Simulation summary

According to MACE-MPA-0 (machine-learned potential), PtAg2Cu4 (I4/mmm) has an incompressibility of 111 GPa. At the r²SCAN level, Cd3Ga3Bi3SeS2 (Cm) shows a mean atomic volume of 29.2 A^3/atom. According to r²SCAN, NbRuCu (P63/mmc) (on the lattice of NbRuIr) has a DOS within ~0.2 eV of EF of 0.799 states/eV per atom, a direction-averaged Drude plasma frequency of 3.323 eV, an ωp (basal plane) of 3.217 eV, an ωp ∥ c of 3.526 eV, a ρ × λ (directional average) of 14.65 10⁻¹⁶ Ω m² and a product of resistivity and electron mean free path in the ab plane of 16.20 10⁻¹⁶ Ω m². According to BEEF-vdW, LiS8 (C2/m) has a heat of formation of -0.17 eV per atom. According to r²SCAN, RhGa (Pm-3m) (on the lattice of CoGa) (remark: without LO-TO splitting) has a top zone-centre optical mode of 282 cm⁻¹. According to r²SCAN, CaBeSi2As4 (I-4) has a density of 3.675 g/cm³, a nearest-neighbor distance averaged over all atoms of 2.413 Å, a cell length a of 5.866 Å, a unit-cell parameter c of 10.64 Å and a ⟨dNN⟩ (Ca site, 4-fold coordination) of 2.766 Å. According to GGA-PBEsol, VTa2Mo (P4/mmm) has an incompressibility of 220 GPa. According to r²SCAN, SnGeO4 (Pnc2) has a frequency of the lowest Γ-point optical mode (negative values denote imaginary frequencies) of 158.2 cm⁻¹, a lattice thermal conductivity (κxx + κyy + κzz)/3 at 300 K of 11.86 W m⁻¹ K⁻¹ and a mean κ_lat of the monoisotopic crystal at T = 300 K of 12.09 W m⁻¹ K⁻¹. According to r²SCAN+rVV10, Zn4Se3Te (Pmm2) has a computed energy band gap of 1.58 eV. According to EV93, Mo4Se3 (R-3m) (on the lattice of Bi4Se3) has a DOS within ~0.2 eV of EF of 0.420 states/eV per atom, a spin polarization ratio near the Fermi energy of 53.95 % and a largest atomic spin magnetic moment of 2.778 Bohr magnetons. At the HSE level, Li2CaGeSe2S2 (Fmm2) shows a computed energy band gap of 2.65 eV. At the AM05 level, W2AlC (P6_3/mmc) shows a mean atomic volume of 13.0 A^3/atom.